First-principles data

Within r2SCAN on HSE06 geometries, a vacancy–titanium defect pair (VO–TiZr) in baddeleyite (zirconium oxide) (charge +1, spin 1/2, on the O site with 3 Zr at a mean 2.09 Å, about C1 symmetry, nucleus: O with 1 Ti at 1.95 Å and 2 Zr at 2.11 to 2.17 Å, 1.95 Å from the atom with the most spin) is found to have a spin-up minus spin-down electron count in the atom's Voronoi cell of -0.003 electrons.

Within r2SCAN on HSE06 geometries, a sulfur–carbon defect pair (SC–CSi) in 4H-carborundum (4H polytype, charge +1, spin 1/2, on the hexagonal site of C and the quasi-cubic site of Si, about Cs symmetry, nucleus: C with 4 Si at 1.88 to 1.90 Å, 4.38 Å from the atom with the most spin) is found to have a spin-up minus spin-down electron count in the atom's Voronoi cell of 0.015 electrons.

C on O's site next to Zr on Hf's site in monoclinic HfO2 [P21/c] (charge +1, spin 1/2, on the O site with 3 Hf at a mean 2.08 Å, about C1 symmetry, nucleus: Hf with 7 O at 2.05 to 2.24 Å, 2.99 Å from the atom with the most spin) was studied in r2SCAN on HSE06 geometries, where its spin-up minus spin-down electron count in the atom's Voronoi cell equals 0.010 electrons.

A hydrogen–tantalum defect pair (H_i–Ta_Hf) in ordered Hf0.5Zr0.5O2 [Pc, No. 7] (polar orthorhombic phase, Hf and Zr in alternate (001) planes, charge +1, spin 1/2, about C1 symmetry, nucleus: Ta with 7 O at 2.01 to 2.31 Å, part of the defect and with the most spin) was studied in r2SCAN on HSE06 geometries (remark: this charge is never the stable one), where its spin-up minus spin-down electron count in the atom's Voronoi cell equals 0.635 electrons.

Within r2SCAN on HSE06 geometries, technetium replacing silicon (TcSi) in beta-trisilicon tetranitride (charge -2, spin 1/2, about C1 symmetry, nucleus: Tc with 5 N at 1.96 to 2.45 Å, part of the defect and with the most spin) is found to have a spin-up minus spin-down electron count in the atom's Voronoi cell of 0.722 electrons.

Within HSE06, a lithium–vacancy defect pair (Li_i–V_Si) in Si (elemental silicon) (charge +1, spin 1, about C3v symmetry, nucleus: Si with 4 Si at 2.35 to 2.39 Å, 6.68 Å from the atom with the most spin, mean of 3 alike) is found to have a spin-up minus spin-down electron count in the atom's Voronoi cell of -0.015 electrons, a spin-up minus spin-down s occupation in the atom's PAW sphere of -0.001 electrons and a spin-up minus spin-down p occupation in the atom's PAW sphere of -0.007 electrons.

Within PBEsol on HSE06 geometries, a nitrogen–carbon defect pair (NO–CN) in Si2N2O (disilicon dinitride oxide) [Cmc2_1, No. 36] (charge -1, spin 1/2, about C1 symmetry, nucleus: Si with 1 O at 1.63 Å, 2 N at 1.73 Å and 1 C at 1.79 Å, 1.79 Å from the atom with the most spin) is found to have a spin-up minus spin-down electron count in the atom's Voronoi cell of 0.021 electrons.

Substitutional silver (AgC) in C (carbon) [Fd-3m, No. 227] (charge +2, spin 1/2, about C3v symmetry, nucleus: Ag with 12 C at 1.89 to 2.56 Å, part of the defect, 1.89 Å from the atom with the most spin) was studied in r2SCAN on HSE06 geometries, where its spin-up minus spin-down electron count in the atom's Voronoi cell equals 0.134 electrons.

An yttrium–aluminum defect pair (YTi–AlTi) in anatase titanium(IV) oxide [I4_1/amd, No. 141] (charge -1, spin 1/2, about Cs symmetry, nucleus: Y with 6 O at 2.12 to 2.34 Å, part of the defect, 2.34 Å from the atom with the most spin) was studied in r2SCAN on HSE06 geometries (remark: this charge is never the stable one), where its spin-up minus spin-down electron count in the atom's Voronoi cell equals -0.002 electrons.

Within DD-PBE0 on HSE06 geometries, Y on La's site next to interstitial H in hexagonal La2O3 [P-3m1] (charge 0, spin 1/2, about Cs symmetry, nucleus: La with 7 O at 2.35 to 2.74 Å, 4.81 Å from the atom with the most spin, mean of 2 alike) (remark: this charge is never the stable one) is found to have a spin-up minus spin-down electron count in the atom's Voronoi cell of 0.004 electrons.

Within r2SCAN on HSE06 geometries, a lanthanum–lanthanum defect pair (LaZr–LaZr) in zircon-type ZrSiO4 (charge -1, spin 1/2, about Cs symmetry, nucleus: Si with 4 O at 1.60 to 1.62 Å, 1.62 Å from the atom with the most spin) is found to have a spin-up minus spin-down electron count in the atom's Voronoi cell of -0.011 electrons.

Within PBEsol on HSE06 geometries, a zinc–manganese defect pair (ZnGa–MnGa) in GaN (gallium mononitride) (charge +1, spin 1, about Cs symmetry, nucleus: Mn with 4 N at 1.75 to 1.83 Å, part of the defect and with the most spin) is found to have a spin-up minus spin-down electron count in the atom's Voronoi cell of 1.763 electrons.